First-principles data

When BiCsKLaS4 [P2/m, #10] (on the lattice of CsKLaBiSe4) is calculated with DFT-HSE06, the mean distance to the nearest neighbour is 3.097 Å and the mean distance from the S site to its 3 nearest neighbours is 2.948 Å.